Computed values

Calculations on LiTaO₃ (lithium tantalum oxide) (R3c) (LiNbO₃-type, uniaxial tension along [21̄1̄0], other stress components relaxed) with r²SCAN yield a stored elastic energy at 1% elongation of 0.6 meV atom⁻¹, a stored elastic energy at 2.5% elongation of 4.0 meV atom⁻¹, a stored elastic energy at 5% elongation of 15.9 meV atom⁻¹, a stored elastic energy at 7.5% elongation of 34.3 meV atom⁻¹, a stored elastic energy at 8.1% elongation of 39.5 meV atom⁻¹ and a stored elastic energy at 8.8% elongation of 44.9 meV atom⁻¹.

With r²SCAN, we obtain for Mo (Im3̄m) (fully relaxed (123)[1̄1̄1] shear deformation) an elastic strain energy per atom at a shear strain of 19.2% of 207.7 meV atom⁻¹ and an elastic strain energy per atom at a shear strain of 21% of 236.2 meV atom⁻¹.

Calculations on AlN (aluminum nitride) (P6₃mc) (WZ, (112̄2)[1̄1̄23] shear loading, other σij = 0) with r²SCAN yield an elastic strain energy per atom at a shear strain of 21% of 179.8 meV atom⁻¹, an elastic strain energy per atom at a shear strain of 24.5% of 232.3 meV atom⁻¹, an elastic strain energy per atom at a shear strain of 26.2% of 258.7 meV atom⁻¹ and an elastic strain energy per atom at a shear strain of 28% of 284.5 meV atom⁻¹.

Calculations on a periodically ordered alloy containing 1 Ge_Si per 16 Si lattice sites in Si (Fd3̄m) (neutral Si₁₅Ge supercell, space group F4̄3m, (111)[112̄] shear, all other stress components relaxed) with r²SCAN yield an elastic strain energy per atom at a shear strain of 1.4% of 0.7 meV atom⁻¹, an elastic strain energy per atom at a shear strain of 3.5% of 4.5 meV atom⁻¹, an elastic strain energy per atom at a shear strain of 7% of 17.6 meV atom⁻¹, an elastic strain energy per atom at a shear strain of 10.5% of 38.2 meV atom⁻¹, an elastic strain energy per atom at a shear strain of 14% of 64.9 meV atom⁻¹ and an elastic strain energy per atom at a shear strain of 17.5% of 96.7 meV atom⁻¹.

Calculations on SiC (P6₃mc) (4H polytype, pure shear stress on the (101̄0) plane in the [0001] direction) with r²SCAN yield an elastic strain energy per atom at a shear strain of 21% of 233.6 meV atom⁻¹, an elastic strain energy per atom at a shear strain of 24.5% of 310.6 meV atom⁻¹, an elastic strain energy per atom at a shear strain of 28% of 393.5 meV atom⁻¹ and an elastic strain energy per atom at a shear strain of 29.8% of 435.4 meV atom⁻¹.

With r²SCAN, we obtain for BAs (F4̄3m) (under [100] uniaxial tensile stress) a stored elastic energy at 15% elongation of 237.0 meV atom⁻¹, a stored elastic energy at 17.5% elongation of 316.6 meV atom⁻¹, a stored elastic energy at 20% elongation of 405.0 meV atom⁻¹, a stored elastic energy at 22.5% elongation of 501.2 meV atom⁻¹, a stored elastic energy at 25% elongation of 603.3 meV atom⁻¹ and a stored elastic energy at 27.5% elongation of 709.6 meV atom⁻¹.

With r²SCAN, we obtain for Ag (Fm3̄m) (fully relaxed (111)[112̄] shear deformation) an elastic strain energy per atom at a shear strain of 17.5% of 17.8 meV atom⁻¹ and an elastic strain energy per atom at a shear strain of 21% of 22.2 meV atom⁻¹.

Calculations on Ta (Im3̄m) (under [100] uniaxial compressive stress) with r²SCAN yield a strain energy at 6.2% compressive strain of 32.0 meV atom⁻¹, a strain energy at 6.5% compressive strain of 34.1 meV atom⁻¹, a strain energy at 7% compressive strain of 38.1 meV atom⁻¹, a strain energy at 8% compressive strain of 46.6 meV atom⁻¹ and a strain energy at 10% compressive strain of 69.6 meV atom⁻¹.